| formula | symmetry | case | method | remark | result |
|---|---|---|---|---|---|
| tantalum nitride (TaN) | - | (11-20)-oriented film, with a thickness of about 7 Å | DFT-LDA | - | electronic density of states near the Fermi level (within about 0.2 eV) 0.546 states/eV per atom |
| Ti2CN (11-20) surface | R-3m | film 8.9 angstroms in thickness | DFT (PBEsol) | - | electronic density of states near the Fermi level (within about 0.2 eV) 0.433 states/eV per atom |
| Fe5Co4Ni (110) surface | P4/mmm | film 4.0 angstroms in thickness | DFT (PBEsol) | - | electronic density of states near the Fermi level (within about 0.2 eV) 0.762 states/eV per atom; spin polarization around the Fermi energy -49.79 %; max. atomic spin moment ms 2.828 μB |
| BeSiCTe | R3m | two-dimensional structure, 1 ML | PBE+D3(BJ) | - | electronic density of states near the Fermi level (within about 0.2 eV) 0.178 states/eV per atom |
| TiSn2Se6 | C2/m | two-dimensional structure, 1 ML | r2SCAN+rVV10 | - | electronic density of states near the Fermi level (within about 0.2 eV) 0.163 states/eV per atom |
| HfSnTe3S | Pm | two-dimensional structure, 2 monolayers | DFT-LDA | doubtful | electronic density of states near the Fermi level (within about 0.2 eV) 0.264 states/eV per atom |
| Cs2NF | Imm2 | - | r2SCAN meta-GGA | - | electronic density of states near the Fermi level (within about 0.2 eV) 1.325 states/eV per atom; average electron speed at the Fermi level 1.837 10⁵ m/s |
| Fe2SeTe | P-6m2 | - | DFT (PBE) | - | electronic density of states near the Fermi level (within about 0.2 eV) 1.026 states/eV per atom; average electron speed at the Fermi level 2.859 10⁵ m/s; spin polarization around the Fermi energy -48.82 %; max. atomic spin moment ms 2.361 μB |
| CoSO | P3m1 | two-dimensional structure, 2 monolayers | rev-vdW-DF2 | - | electronic density of states near the Fermi level (within about 0.2 eV) 1.158 states/eV per atom |
| Ti2Ga (10-10) surface | P63/mmc | film 15.5 angstroms in thickness | r2SCAN meta-GGA | - | electronic density of states near the Fermi level (within about 0.2 eV) 1.271 states/eV per atom |
| FeCoPd2 | Pmmm | - | DFT (PBE) | - | electronic density of states near the Fermi level (within about 0.2 eV) 0.981 states/eV per atom; average electron speed at the Fermi level 2.809 10⁵ m/s; spin polarization around the Fermi energy -70.98 %; max. atomic spin moment ms 3.054 μB |
| VTiTaC3 (110) surface | I4mm | film 4.3 angstroms in thickness | DFT (PBE) | - | electronic density of states near the Fermi level (within about 0.2 eV) 0.454 states/eV per atom |